HSE06+D3(BJ) run on Zr3S2Se2Te2 in P3m1 finished: mean density of states in a window of roughly ±0.2 eV centred on E_F = 0.142 states/eV per atom
HSE06 run on Mg2HfZn3 in P4/mmm finished: mean density of states in a window of roughly ±0.2 eV centred on E_F = 0.304 states/eV per atom
PBEsol run on CdLaYAl in F-43m finished: mean density of states in a window of roughly ±0.2 eV centred on E_F = 0.878 states/eV per atom, average Fermi velocity = 2.738 10⁵ m/s, G_VRH = 30.33 GPa, Young's modulus E in the Hill approximation = 77.66 GPa, elastic constant C11 = 78.67 GPa, elastic constant C12 = 48.93 GPa
HSE06 run on MgCdCu in P4/nmm finished: mean density of states in a window of roughly ±0.2 eV centred on E_F = 0.200 states/eV per atom
vdW-DF-C09 run on SrCaIr2Si2 in P4mm finished: mean density of states in a window of roughly ±0.2 eV centred on E_F = 0.541 states/eV per atom
PBEsol run on TiPtAl in P63/mmc, uniaxial strain ∥ [11-20]: +1.2% finished: mean density of states in a window of roughly ±0.2 eV centred on E_F = 0.667 states/eV per atom, E_strained − E_unstrained = 1.524 meV per atom, σ (uniaxial, tension positive) = 2.636 GPa
PBEsol run on ScTa5 in Cmmm, constrained to the ScMo5 lattice finished: mean density of states in a window of roughly ±0.2 eV centred on E_F = 1.356 states/eV per atom, free-carrier plasma energy averaged over all directions = 6.588 eV, mean ρ_0 × λ over crystal directions = 5.485 10⁻¹⁶ Ω m²
SOGGA run on Ag4Si in I-42m finished: mean density of states in a window of roughly ±0.2 eV centred on E_F = 0.123 states/eV per atom, free-carrier plasma energy averaged over all directions = 3.280 eV, basal-plane Drude plasma energy ħω_p = 3.147 eV, c-axis unscreened plasma energy = 3.532 eV, mean ρ_0 × λ over crystal directions = 39.67 10⁻¹⁶ Ω m², bulk resistivity × MFP, basal plane = 42.12 10⁻¹⁶ Ω m²
LDA run on Mo2Ag2Cu in I4mm finished: mean density of states in a window of roughly ±0.2 eV centred on E_F = 0.701 states/eV per atom
HISS run on PdAu2InSb in P3m1 (remark: doubtful: it relaxed to a cell whose proportions differ from the given one's by over 8%) finished: mean density of states in a window of roughly ±0.2 eV centred on E_F = 0.268 states/eV per atom, elastic constant C11 = 121.8 GPa, elastic constant C12 = 118.1 GPa, elastic constant C13 = 91.09 GPa, elastic constant C33 = 94.94 GPa, elastic constant C44 = 19.34 GPa
revTPSS run on ZrMoN in P4/nmm, at 16 GPa finished: mean density of states in a window of roughly ±0.2 eV centred on E_F = 0.405 states/eV per atom
MS1 run on RuSi in P21/c finished: mean density of states in a window of roughly ±0.2 eV centred on E_F = 0.425 states/eV per atom
TM run on La2PtGa in P4/mmm (remark: doubtful) finished: mean density of states in a window of roughly ±0.2 eV centred on E_F = 0.590 states/eV per atom
BLYP run on NiFe3 in Pmmm finished: mean density of states in a window of roughly ±0.2 eV centred on E_F = 1.131 states/eV per atom, average Fermi velocity = 2.627 10⁵ m/s, spin polarization near E_F = -55.90 %, largest on-site spin moment = 2.503 μ_B
LDA run on YScPdAg in Amm2 finished: mean density of states in a window of roughly ±0.2 eV centred on E_F = 0.694 states/eV per atom, average Fermi velocity = 3.739 10⁵ m/s
r2SCAN+rVV10 run on Ru2W3CN4 in P3m1 finished: mean density of states in a window of roughly ±0.2 eV centred on E_F = 0.350 states/eV per atom, spin polarization near E_F = -10.91 %, largest on-site spin moment = 1.255 μ_B